r²SCAN+rVV10 gives initially bare bixbyite Y2O3(111), after replacing 6.2 O per nm² by 2 Br each (1.94 nm² cell) (remark: a rebuilt layer, which a real surface needn't reach; from a provisional projection) an ICOHP_avg,before of retained Y–O back bonds for surface Y that ends up bonded to 3 added Br of -3.85 eV and a back-bond strength as mean ICOHP after modification, intact Y–O bonds of surface Y bonded to 3 added Br of -3.71 eV.

HSE06 hybrid DFT predicts that Al on W's site beside a vacancy of Se in free-standing monolayer 2H-WSe2 (remark: a lower bound, as the guest's own compounds aren't counted; not checked against measurements) has a defect formation energy in the neutral charge state, W-rich limit, bulk fcc Al as the Al reservoir of 3.43 eV and a defect formation energy in the neutral charge state, Se-rich limit, bulk fcc Al as the Al reservoir of 2.46 eV.

harmonic transition-state theory on rev-vdW-DF2 predicts that Ni(iPr-amd)2* → Ni(CH₃CH(CH₂)NC(CH₃)NCH(CH₃)CH₃)(iPr-amd)* + H* on the mixed Al/Ni-terminated NiAl(110) surface bearing 4.9 C₂H₅ per nm² (1.64 nm² cell, iPr-amd: N,N'-diisopropylacetamidinate) (remark: this method missed its lab check on clean surfaces' barriers; the barrier may be too high, as the path starts above the reactants' lowest state; may be too fast, as any rise to the separated fragments isn't counted) has a log10 kf(200 °C) in s⁻¹ of -10.2, a log10 kf(300 °C) in s⁻¹ of -6.4, a log10 kf(400 °C) in s⁻¹ of -3.7 and a log10 of the reactive sticking coefficient at 300 °C, neglecting site blocking by the layer of -17.9.

HSE06 + one-dimensional multiphonon theory predicts that the Au_Si defect in zinc-blende Si₀.₅Ge₀.₅ (ordered-alloy cell, N↑ − N↓ equivalent to 0 μB with defect charge -1 and 1 μB with defect charge -2) (remark: the spin is unsure; the same atoms are lower as another defect; such values missed their lab check badly, and real capture can be far faster) has a σn(T = 300 K) for direct multiphonon capture of an electron at a defect of charge -1 of 3.4e-17 cm², a σn(T = 150 K) for direct multiphonon capture of an electron at a defect of charge -1 of 2e-17 cm², a σn(T = 450 K) for direct multiphonon capture of an electron at a defect of charge -1 of 4e-17 cm², a nonradiative electron capture coefficient at 300 K, direct multiphonon emission, for a center initially in charge state -1 of 7e-10 cm³/s and a local Arrhenius activation energy of the electron-capture cross-section σn at about 300 K, trap charge -1 before capture of 0.01 eV.